Simulation summary

clean TiN(100) vs. a-SiO$_2$ with 4.1 OH/nm², initial uptake of bis(ethylbenzene)molybdenum after the inhibitor aniline (100 Pa; a full layer wherever it stays), partial pressure of the precursor: 10 Pa | transition-state theory on rev-vdW-DF2//r²SCAN+rVV10 (no better than guessing on published processes) (remark: this method missed its lab check on sticking probabilities; first steps on ideal surfaces, not a film's selectivity; one patch of a glass that a learned potential made; the limits are for a further step that takes 1 s or no time; the slab has a lower form; this approach missed its lab check on selectivity; uptake on SiO2 is rough; uptake on TiN(100) may be too low) | lower limit of log10 of the uptake rate on TiN(100) over that on SiO$_2$ at 150 °C -45.5 | lower limit of log10 of the uptake rate on TiN(100) over that on SiO$_2$ at 250 °C -36.8 | lower limit of log10 of the uptake rate on TiN(100) over that on SiO$_2$ at 350 °C -30.9 | upper limit of the base-10 logarithm of the uptake rate on TiN(100) relative to SiO$_2$ at 150 °C -43.2 | upper limit of the base-10 logarithm of the uptake rate on TiN(100) relative to SiO$_2$ at 250 °C -32.3 | upper limit of the base-10 logarithm of the uptake rate on TiN(100) relative to SiO$_2$ at 350 °C -24.8